Simulation summary

Crystal	Space group	System	Functional	Surface energy averaged over both terminations [J/m^2]	Directionally averaged mean tensile surface stress f [N/m]
LaMgGa	P-62m	(11-21) surface, ending in MgGa over La and, on the other side, ending in 2 Ga over 2 La	r2SCAN	0.98	0.8
Ca2Ni3CuSi2	P3m1	(0001) surface, ending in Ca over Ni and, on the other side, ending in Cu over Si	r2SCAN	1.05	0.5
Cu9Sn4Sr(001)	I4/mcm	terminated by Sr over 2 Cu and, on the other side, terminated by 2 Cu over 2 Sn	r2SCAN	0.92	0.4
AgCuPSe4(001)	I-4	terminated by P over 2 Se and, on the other side, terminated by 2 Se over AgCu	r2SCAN+rVV10	0.46	0.7
Si11Y8(013)	Imm2	terminated by Si over Y and, on the other side, terminated by Y over Si and Si	r2SCAN	1.27	1.1
SSe2(11-1)	C2	terminated by half a plane of Se over Se and S and, on the other side, terminated by half a plane of Se over S	r2SCAN+rVV10	0.24	0.2
Ca8Sb5Te(110)	I-4	terminated by Te over Ca and, on the other side, terminated by Ca over Sb, 2 Ca, Sb, Ca and Sb	r2SCAN+rVV10	0.80	0.0
AsIn2P(101)	I-42d	terminated by half a plane of As over In	r2SCAN+rVV10	0.97	1.3
CdIn4Sb4Se(10-11)	R3m	terminated by half a plane of Sb over In and Se and, on the other side, terminated by half a plane of Sb over In, Sb and In	r2SCAN+rVV10	0.67	0.6
Ag2BeSnS4	I-4	(103) surface, ending in S over Sn and, on the other side, ending in Ag over S	r2SCAN	0.56	0.4
Ba2In4PdPt(100)	Amm2	terminated by In over BaPt and, on the other side, terminated by In over BaPd	r2SCAN	0.82	0.5
Th3Tl5	Cmcm	(110) surface, ending in Tl over Tl and, on the other side, ending in Tl over 2 Th	r2SCAN	1.02	0.5
AgCaP(11-21)	P-62m	terminated by AgP over Ca and, on the other side, terminated by 2 P over 2 Ca	r2SCAN	0.90	0.8
HfRh4Zn3	P4/mmm	(101) surface, ending in half a plane of Rh over HfZn and, on the other side, ending in half a plane of Rh over 2 Zn	r2SCAN	2.39	1.8
Ba2Fe2N3(110)	Cmce	terminated by N over Ba and, on the other side, terminated by Ba over Fe	r2SCAN	0.96	-0.6
Ta3MnRu4	Pmmm	(001) surface, ending in MnRu over Ta and, on the other side, ending in Ta over Ru	r2SCAN	2.34	3.3
spinel copper thiochromite(111)	-	terminated by Cr over Cu and, on the other side, terminated by Cu over 3 S	r2SCAN	0.98	-0.6
NiP2Si3(-112)	P1	terminated by 2 Si over Si and, on the other side, terminated by SiP over P	r2SCAN	1.12	0.4
FeNiP(0001)	P-62m	terminated by Fe3P over Ni3P2 and, on the other side, terminated by Ni3P2 over Fe3P	r2SCAN	1.69	1.0
IrO3 (iridium trioxide)	R-3c	(10-10) surface, terminated by 0.5 O (out of IrO3) over half a plane of IrO3 and IrO3 and, on the other side, terminated by half a plane of IrO3 over IrO2.5 (out of IrO3) and IrO3	r2SCAN	1.31	-1.1
GeNi2Zn(100)	Fm-3m	terminated by 2 Ni over ZnGe and, on the other side, terminated by ZnGe over 2 Ni	r2SCAN	1.78	2.0
MgRh3(011)	Imm2	terminated by Rh over Rh and Mg and, on the other side, terminated by Rh over Mg	r2SCAN	2.15	2.1
Al6AuGaLa2(112)	P4mm	terminated by 2 Al over La2Al4 and, on the other side, terminated by AuGa over La2Al4	r2SCAN	1.02	1.6
A15 Nb3Te(100)	-	terminated by Nb over Nb2Te and, on the other side, terminated by Nb2Te over Nb	r2SCAN	1.96	1.7
GaLa2Pd4Si3(100)	P-4m2	terminated by LaPd2Si2 over LaPd2GaSi and, on the other side, terminated by LaPd2GaSi over LaPd2Si2	r2SCAN	1.29	1.9
AgAlCd2S4(110)	I-42m	terminated by AgAlS2 over S and, on the other side, terminated by S over 2 Cd	r2SCAN	0.52	0.3
BCo4Y(10-11)	P6/mmm	terminated by Co over Co and 2 Co and, on the other side, terminated by Y over Co	r2SCAN	2.19	0.9
BaGe12Pt4(110)	Im-3	terminated by half a plane of Ge over 2 Ge	r2SCAN	0.99	-0.3
Ag2CuSnSe4	I-4	(001) surface, ending in half a plane of AgCu over 2 Se	r2SCAN+rVV10	0.59	0.0
Nb6Zn7	R-3m	(10-11) surface, ending in Nb over Zn and, on the other side, ending in Nb over 2 Zn	r2SCAN	2.19	1.8
Mn5Ta4V(001)	P4/mmm	terminated by Ta over Mn, Ta, Mn, Ta and Mn and, on the other side, terminated by Mn over V	r2SCAN	2.31	3.2
Ti5Ga4	P63/mcm	(0001) surface, ending in 2 Ti (out of Ti2Ga) over Ti3Ga3 and, on the other side, ending in Ga (out of Ti2Ga) over Ti3Ga3	r2SCAN	1.89	1.2